Calculated properties

Compound & System & Method & Remark & E_a(molecular desorption, 250 °C) in the Arrhenius rate law [eV] & log10 of the molecular desorption rate constant in s⁻¹ at 150 °C & log10 of the molecular desorption rate constant in s⁻¹ at 250 °C & log10 of the molecular desorption rate constant in s⁻¹ at 350 °C \\
\hline
bare ruthenium(0001) & HfCl4 adsorbed on a full inhibitor layer of pivalic acid (bound by tBuCOOH → C5H9O2* + ½ H2; 3.8 per nm²), 1.57 nm² cell & transition-state theory on optB88-vdW//r2SCAN+rVV10 & not checked against measurements; with estimated vibrations & 0.57 & 9.7 & 11.0 & 11.9 \\
amorphous SiO2 with 4.1 OH/nm² & bis(cyclopentadienyl)cobalt adsorbed on a full inhibitor layer of acetic acid (bound by AcOH + OH* → C2H3O2* + H2O; 3.4 per nm²), 1.45 nm² cell & transition-state theory on optB88-vdW//r2SCAN+rVV10 & not checked against measurements; one patch of a glass that a learned potential made; the slab has a lower form; with estimated vibrations & 0.69 & 8.0 & 9.5 & 10.6 \\
amorphous Si3N4 with 4.3 NH2 and 4.3 NH per nm² & tetrakis(dimethylamido)titanium adsorbed on a full inhibitor layer of acetic acid (bound by AcOH + NH2* → C2H3O2* + NH3; 4.3 per nm²), less one molecule per cell,, 1.16 nm² cell & transition-state theory on ωB97M-V//r2SCAN+rVV10 & not checked against measurements; one patch of a glass that a learned potential made; the slab has a lower form; with estimated vibrations & 0.89 & 8.2 & 10.3 & 11.6 \\